Task: estimate the r2SCAN on r2SCAN+rVV10 geometries result for a C atom (in C2H5; bonded to 3 H and C) of reacted GaEt3 (split into C4H10Ga (on O) and C2H5 (on Si)) on dried a-SiO2 with strained, exposed Si atoms and 1.4 free OH groups per nm² (adsorbate coverage of 0.69 per nm²) (remark: one small patch, and a learned potential made the glass; the surface is metastable, as it has a lower form; other products may be lower).
Answer: Bader charge of C (ground state) 0.07 e, Bader charge of C (with the core hole, counting its charge) -1.08 e and adsorbate's gain of Bader electrons with the core hole (which overstates the charge transfer) 0.12